r2SCAN+rVV10, averaged at 300 K gives GeP₂S (space group Pmn2₁) a ⟨m_h*⟩ of 0.61 m₀. r2SCAN, averaged at 300 K predicts that double perovskite caesium silver antimony chloride (space group Fm3̄m) has a ⟨m_h*⟩ of 0.479 m₀. r2SCAN+rVV10, averaged at 300 K gives TiIrBi (space group F4̄3m) a ⟨m_h*⟩ of 0.88 m₀. In the lab, CuInTe2 (I-42d) shows a hole mass of 0.158 m_e (chalcopyrite, split-off, optical). r2SCAN, averaged at 300 K predicts that chalcopyrite copper indium ditelluride has a ⟨m_h*⟩ of 0.50 m₀. r2SCAN+rVV10, averaged at 300 K predicts that mercury dibromide (HgBr₂) (space group P3̄m1) has a ⟨m_h*⟩ of 1.14 m₀. r2SCAN+rVV10, averaged at 300 K predicts that NaCrTiS₄ (space group Pm) has a ⟨m_h*⟩ of 0.70 m₀. PBE, averaged at 300 K gives RbBi2F7 (space group Cmm2) a ⟨m_h*⟩ of 1.33 m₀. r2SCAN+rVV10, averaged at 300 K predicts that In₂IBr (space group Amm2) has a ⟨m_h*⟩ of 0.28 m₀. a calculation of effective masses (r2SCAN on HSE06's structure, without spin-orbit coupling) predicts that kyawthuite (bismuth antimonate) has a ⟨m_h*⟩ of 2.18 m₀, a DOS effective mass of electrons m_de of 1.452 m₀, a smallest principal value of the conduction-band effective mass tensor of 0.452 m₀, a heaviest principal electron mass of 3.40 m₀, a splitting between the lowest and next conduction bands at the conduction band minimum of 0.74 eV and a valence-band DOS effective mass of 3.856 m₀. r2SCAN, averaged at 300 K predicts that Tl2TeO3 (space group P-3m1) has a ⟨m_h*⟩ of 2.29 m₀. r2SCAN, averaged at 300 K gives Sr₂HfSnO₆ (space group P2₁/m) a ⟨m_h*⟩ of 3.18 m₀. r2SCAN+D4, averaged at 300 K predicts that YTeBr (space group P2₁/m) has a ⟨m_h*⟩ of 0.86 m₀.